DFT results

Q: What does DFT (PBEsol) give for tetragonal CdHg4Se2Te3 in I-4m2, No. 119?
A: The formation energy is -0.20 eV/atom.

Task: estimate the hybrid DFT (HSE06) result for tetragonal RuNi3Al4 in P4/mmm, No. 123.
Answer: formation energy -0.80 eV/atom

Task: estimate the DFT-LDA result for tetragonal KAg2PS4 in I-42m, No. 121 (remark: doubtful: it includes the strain energy of another functional's geometry).
Answer: formation energy -0.56 eV/atom

Task: estimate the MACE-MPA-0 (machine-learned potential) result for orthorhombic Ta3FeNi in Cmme, No. 67.
Answer: formation energy -0.09 eV/atom

Task: estimate the DFT (r2SCAN) result for orthorhombic MgCd2Hg2Te5 in Imm2, No. 44.
Answer: formation energy -0.51 eV/atom

Q: What does GAM give for WHfSi3C5 in P3m1 (remark: doubtful: it includes the strain energy of another functional's geometry)?
A: The formation energy is 0.46 eV/atom.

Task: estimate the RPA@r2SCAN result for rhombohedral thallium bismuth disulfide in R3m, No. 160 (remark: doubtful: it includes the strain energy of another functional's geometry).
Answer: formation energy -0.54 eV/atom

Task: estimate the DFT (PBEsol) result for monoclinic Ca3SnGe5P6 in Cm, No. 8.
Answer: formation energy -0.48 eV/atom

Q: What does DFT (r2SCAN) give for rhombohedral HgSc4P4Te in R3m, No. 160?
A: The formation energy is -1.08 eV/atom.

Task: estimate the MACE-MPA-0 (machine-learned potential) result for tetragonal Pb2Zn2SeTe3 in P-4m2, No. 115.
Answer: formation energy -0.35 eV/atom

Task: estimate the PET-OMat-S (machine-learned potential) result for CaLaPd2As2 in P-3m1.
Answer: formation energy -1.12 eV/atom

Task: estimate the PET-OMat-S (machine-learned potential) result for tetragonal RhCo4 in I4/m, No. 87.
Answer: formation energy 0.04 eV/atom

Task: estimate the DFT (PBEsol) result for monoclinic Ag2P2O7 in C2/m, No. 12.
Answer: formation energy -1.48 eV/atom

Task: estimate the LAK result for Ti4Mn3Fe in P4/mmm (remark: doubtful: it includes the strain energy of another functional's geometry).
Answer: formation energy 0.19 eV/atom

Task: estimate the SevenNet-0 (machine-learned potential) result for tetragonal Ba3YZn4 in P4/mmm, No. 123.
Answer: formation energy -0.22 eV/atom

Task: estimate the hybrid DFT (HSE06) result for orthorhombic Ti3CrCN in Amm2, No. 38 (remark: doubtful: it includes the strain energy of another functional's geometry).
Answer: formation energy -0.82 eV/atom